r2SCAN+U gives trigonal Ta₂NiBa₃O₉ (P3̄m1, trigonal) a hole eff. mass (ab plane) of 1.3 m0 and a hole effective mass along c of 1.4 m0. r2SCAN predicts that orthorhombic AuCa₄Ge₃ (Pmm2, orthorhombic) has a Bader partial charge averaged over Ca sites of 1.37 e, a Bader partial charge averaged over Au sites of -1.62 e and a Bader partial charge averaged over Ge sites of -1.29 e. r2SCAN+rVV10 predicts that Rb2ThPuS4 (P2/m) has a Vzz(Th) of 14.2 ×10²¹ V/m², an asymmetry parameter of the electric field gradient at Th of 0.71, a Th quadrupolar coupling magnitude of 1067 MHz and a highest pure quadrupole resonance frequency of thorium of 296 MHz. r2SCAN+U predicts that triclinic Mo₁₀MgAg₆O₃₃ (P1, triclinic) has a nearest-neighbour bond length d(Mo–O) of 1.70 angstrom, a nearest-neighbour bond length d(Mg–O) of 1.92 angstrom and a nearest-neighbour bond length d(Ag–O) of 2.22 angstrom. r2SCAN+U shifted to the HSE06 gap predicts that triclinic Co₃Cr₄P₆O₂₄ (P1̄, triclinic) has a refractive index at 589 nm in a direction 51° from the a axis of 1.82, an index of refraction at 589 nm for light polarized 33° from the c-axis of 1.86 and an index of refraction at 7° to the b-axis for a wavelength of 589 nm of 1.87. r2SCAN predicts that 312 MAX phase Ti₃GeC₂ has a Bader partial charge averaged over Ti sites of 1.63 e, a Bader partial charge averaged over Ge sites of -1.00 e and a Bader partial charge averaged over C sites of -1.94 e. r2SCAN+rVV10 gives triclinic BeSe₂O₅ (P1̄, triclinic) a formation energy per atom of -1.33 eV/atom. r2SCAN predicts that tetragonal ZnPd₃ (I4/mmm, tetragonal) has a magnetisation μ0M of 0.054 T and a spin polarization ratio at the Fermi level of -25 %. r2SCAN+rVV10 gives orthorhombic CrCuRb₂S₄ (Fddd, orthorhombic) a density of states at the Fermi energy of 0.49 per eV per atom. r2SCAN gives tetragonal Pt₂SrSi₂ (P4/nmm, tetragonal) a bulk elastic modulus of 125 GPa. r2SCAN gives hexagonal RhNiTa (P6₃/mmc, hexagonal) a calculated band gap in the presence of spin-orbit coupling of 0.00 eV. r2SCAN predicts that tetragonal IrRhYGe₂ (I4̄m2, tetragonal) (remark: metallic, and in good metals electrons carry most of the heat) has a B/G of 1.95, a longitudinal wave speed cL of 5.11 km/s, a transverse sound velocity of 2.82 km/s, a Debye sound velocity vD of 3.14 km/s, a Debye temperature of 360 K and a minimum phonon thermal conductivity of 0.89 W/m-K. r2SCAN+rVV10 gives rhombohedral U₃CuK₂S₈ (R3m, rhombohedral) a net spin moment of 0.36 Bohr magnetons per atom. r2SCAN+U gives Sr2MnO4 (I4/mmm) a formation energy per atom of -2.74 eV/atom. r2SCAN predicts that tetragonal ZnRh₂Zr (P4/mmm, tetragonal) has an unscreened plasma frequency of 2.80 eV, a root mean square (RMS) electron velocity on the Fermi surface of 3.46 ×10⁵ m/s, an interconnect figure of merit ρλ of 24.7 ×10⁻¹⁶ Ω m², a minimum unscreened plasma frequency of 2.70 eV, a maximum plasma frequency of 2.85 eV and a ρλ along the most favorable axis of 22.5 ×10⁻¹⁶ Ω m². r2SCAN gives orthorhombic CsEuB₃H₁₂ (P2₁2₁2, orthorhombic) an energy offset ΔE to the next same-spin valence band of 0.00 eV.